Computed values

formula	symmetry	theory	remark	undoped carriers of each sign (600 K) [per cm³]	undoped carriers of each sign (900 K) [per cm³]
Bi$_2$Pt$_2$O$_7$ (bismuth platinate)	#227	r²SCAN + SOC	The undoped crystal's own electrons and holes change the coefficient by 10 μV/K or more up to 10¹⁸ per cm³ at 600 K and up to 10¹⁹ at 900 K, and the second set's often at heavier doping and lower temperature too. Those values hang on the gap, and on giving electrons and holes the same relaxation time. r2SCAN usually makes a gap too narrow. HSE06 gives these bands a gap of 1.83 eV	2.5e+17	5.6e+18